When an O vacancy (3.8 Å into the amorphous Al2O3 from the electrode's outer plane; nearest its centre are Al at 2.1 Å, O at 2.4 Å and O at 2.4 Å) in a stack of amorphous Al2O3 between TiN(001) electrodes with 5.2 more O per nm² is calculated with PBEsol on r2SCAN geometries (remark: atoms' shifts narrowly missed their lab check; one small model of the interface; the stack has a lower, rebuilt form), the initial-state Al 2p XPS shift produced by the defect at a single atomic site 2.7 Å from its center is 0.55 eV, the defect-induced O 1s core-level binding energy shift (initial-state approximation, single atom at 2.8 Å from the defect centre, lower-valued of 2 groups there) is -0.94 eV, the defect-induced ΔE_B(O 1s) (initial state, one atom 2.8 Å from the defect center, higher of 2 distinct values there) is 0.36 eV, the initial-state Al 2p XPS shift produced by the defect at a single atomic site 2.8 Å from its center is 0.09 eV, the defect-induced O 1s core-level binding energy shift (initial-state approximation, single atom at 2.9 Å from the defect centre, lower-valued of 2 groups there) is 0.15 eV and the defect-induced ΔE_B(O 1s) (initial state, one atom 2.9 Å from the defect center, higher of 2 distinct values there) is 0.32 eV.